Calculated properties

Crystal	Space group	System	Functional	Remark	Result
amorphous Ga-Zn oxide (Ga:Zn = 2:1)	-	O atom (neighbours Ga at 1.93 Å (which has 4 O), Ga at 2.01 Å (4 O), Zn at 2.10 Å (4 O), Zn at 2.12 Å (4 O); 2.54 Å from the defect) at an O vacancy (charge +2; the missing O was bonded to 2 Ga and 1 Zn; nearest metals Ga at 2.0 Å, Ga at 2.4 Å, Zn at 2.9 Å, Ga at 3.0 Å and Zn at 3.7 Å)	r²SCAN with half a core hole	such values missed their lab check; a learned potential made the glass; includes a lasting rearrangement of the glass	defect-induced shift of the same atom's O K-edge onset 0.35 eV; defect-induced shift of the same atom's O K-edge absorption centroid -0.25 eV
Ru(10-10) with 1.1 Cl/nm² on the terrace	-	etch step *RuOCl2 + *Cl → RuOCl3(g) (the Ru is an adatom, and takes Cl from the terrace), surface area of 0.92 nm² per cell	r²SCAN+rVV10	not checked against measurements; its electronic state is in doubt; r2SCAN+rVV10's magnetism here may be an artefact	ΔE_rxn (to adsorbed products) 0.42 eV
the reaction Co(CH2CHCH2)(CO)3* → Co(CH2CHCH2)(CO)2* + CO* on Si-terminated CoSi2(111) precovered with 16.1 Si per nm²	-	1.49 nm² cell	RPBE//rev-vdW-DF2	the barrier may be too high, as the path starts above the reactants' lowest state; only an estimate, as no saddle converged	forward barrier Ea,fwd, referenced to the adsorbed reactant 1.19 eV; apparent activation barrier, referenced to the gas-phase reactant 1.14 eV
single Cd atom on suspended h-BN monolayer with a tetravacancy centred on one N whose 6 edge atoms are substituted by O	-	adatom binding site, substrate supercell of 68 atoms	r²SCAN+rVV10	-	HOMO level, with the atom-side vacuum level as zero -4.92 eV; LUMO energy relative to the vacuum level on the atom's side -1.05 eV
β-Si3N4(10-10) (NH2: 4.5 nm⁻², NH: 4.5 nm⁻²)	-	band of the antisymmetric N-H stretch of hydrogen-bonded NH2 bonded to Si (one mode per cell) at the reacting site after the step N-H* + HfCl4 → N-HfCl3* + HCl, in-plane cell area of 1.3 nm²	rev-vdW-DF2	not checked against measurements; the product may have lower forms	absolute IR intensity A per cell (E-field perpendicular to the surface) 0.6 km/mol
amorphous oxide of In and Zn in the atomic ratio 1:3	-	In atom (bonded to 6 O; 3.34 Å from the defect) at an O vacancy with one H 3.4 Å away (charge -1; as H on metal; the missing O was bonded to 3 In and 1 Zn; the metals nearest to the vacant site are In at 1.7 Å, Zn at 2.0 Å, Zn at 2.2 Å, Zn at 2.7 Å and Zn at 3.0 Å)	r²SCAN	not checked against measurements; a learned potential made the glass; it may ionize in a larger cell; metals trap two of the electrons, and in HSE06 such forms are almost never as stable as charge +1; without the cell's charged background, about 0.2 eV higher per unit of positive charge; with the core hole its sign may differ	In 1s XPS binding energy shift (initial-state approximation) referenced to the mean of all In sites in the defect-free film -0.25 eV; initial-state contribution to the In 1s binding energy shift, referenced to the same atom with no defect present -0.31 eV
(100) germanium with a 2×1 dimer reconstruction and every dimer atom singly F-terminated	-	etch step (*Ge)2GeF2 + Br2(g) → (*Ge)GeBrF2 + *GeBr (Br2 breaking the Ge-Ge back bond; once the site has reacted with 1 F2), simulation cell of 1.28 nm²	HSE06-D3(BJ)//r²SCAN+rVV10	not checked against measurements	energy of adsorption before reaction (negative = favourable) -0.29 eV; energy of reaction (infinitely separated reactants to product) -1.22 eV; E(product) − E(separated reactants) at the best site found -1.66 eV
the aqueous cleavage of the Sn-O bond of Sn(OH)3-OSn(OH)3 (a cluster model of SnO2) by F⁻	-	3 further explicit waters, etchant at 1 mol/L, a path on which the metal first binds the new group	PBE0-D3(BJ)/SMD//B3LYP-D4	this method missed its lab check; includes the metal's uptake of water; the metal may hold too few waters; forms with a further bridge, which can be much lower, were left out	relative Gibbs energy of the pre-reactive complex (25 °C, separated reactants as zero) -58.5 kJ mol⁻¹; first transition-state free energy with respect to infinitely separated reactants (tin–fluorine bond formation and hydrogen transfer, 25 °C) -46.6 kJ mol⁻¹; Gibbs free energy of the intermediate (bond intact, new non-water ligand on the metal) relative to the separated reactants at 25 °C -99.2 kJ mol⁻¹; ΔG‡(TS2) with respect to the separated reactants for Sn–O bond scission at 25 °C -56.1 kJ mol⁻¹
antipolar orthorhombic Pbca Hf0.5Zr0.5O2 with a magnesium cation fraction of 6.25% and a compensating oxygen-vacancy concentration of 3.12% of O sites	-	in-plane lattice fixed to the polar phase's (111) plane at -2% biaxial strain, most stable orientation of this phase, one Hf15Zr15Mg2O62 special quasirandom structure	r²SCAN+rVV10	-	mean qB(Mg) 1.77 e; mean qB(Hf) 2.72 e; mean qB(Zr) 2.68 e; mean qB(O) -1.36 e
NiAl	Pm-3m	randomly placed Ge atoms on Al sites, 11.8 per 100 lattice sites, or 24% of the Al sites	GGA-PBEsol	-	density ρ 6.77 g/cc; ΔV/V0 vs. the defect-free crystal with equal site count (uncertainty ≥ 0.5 percentage points) 1.3 %
wurtzite ZnO with In on 8.33% of the cation sites and compensating vacancies on 4.17% of the cation sites	-	stress-free, one quasi-random Zn42In4O48 cell, uniform polarization reversal through the layered hexagonal structure	r²SCAN	not checked against measurements	ferroelectric switching barrier 76.9 meV per formula unit; energy of the switched state relative to the initial state, with the dopant sites unchanged -4.7 meV per formula unit; c-axis spontaneous polarization, half the polarization change on switching 77.5 μC cm⁻²
single Nb atom on unsupported 1H-phase MoSe2 monolayer with one substitutional O at an upper-face Se site	-	as adsorbed, incident from above, supercell with 81 atoms in the sheet	HSE06+rVV10 on r²SCAN+rVV10 geometries	-	HOMO level, with the atom-side vacuum level as zero -4.60 eV; LUMO energy relative to the vacuum level on the atom's side -3.80 eV